Calculated properties

At the vdW-DF-cx level, Ta2Se (space group P-3m1, No. 164) shows a calculated electronic band gap of an unsupported layer of 0.00 eV.

At the DFT (r2SCAN) level, silicocarnotite-type Ca3Y2Si3O12 shows a volume of 13.0 Å³ per atom.

According to DFT (r2SCAN), Na8Tl7PbNi8F48 (space group P3, No. 143) has a mass density of 5.39 g cm⁻³, a decomposition energy (negative if stable) of 39 meV atom⁻¹ and a cohesive energy (E_coh) of 3.78 eV atom⁻¹.

At the DFT (r2SCAN) level, YHf4N6 (space group C2/m, No. 12) shows a volume of 13.0 Å³ per atom.

According to r2SCAN+rVV10, AgInGeS4 (space group I-4) has a calculated E_g of 1.92 eV.

According to DFT (r2SCAN), YTh4 (space group Immm) has a K_0 of 50 GPa.

At the r2SCAN+rVV10 level, Cs2Mg3SnP4 (space group Ibam, No. 72) shows a volume of 27.7 Å³ per atom.

According to r2SCAN with the RPA's correction, a neutral Pt vacancy in L12 Pt3Sn (space group Pm-3m) has a V_Pt formation energy (RPA-corrected) of 0.97 eV.

At the hybrid DFT (HSE06) level, CdPd3S4 (space group P42/m, No. 84) shows a calculated smallest direct gap of 1.11 eV and a calculated band gap in the presence of spin-orbit coupling of 0.43 eV.

According to DFT (r2SCAN), LiBC (space group P63/mmc, No. 194) has a calculated E_g of 1.09 eV.

At the RPBE level, Zr2Te(001) surface (space group C2/m, No. 12) shows a hydrogen adsorption energy calculated with the RPBE functional of -0.74 eV, a ΔE_ads(OH) at the RPBE level of -1.38 eV and a RPBE adsorption energy difference ΔE_H − ΔE_OH of 0.64 eV.

According to DFT (r2SCAN), InGeSe3 (space group R-3) has a formation energy from the elements of -0.52 eV atom⁻¹.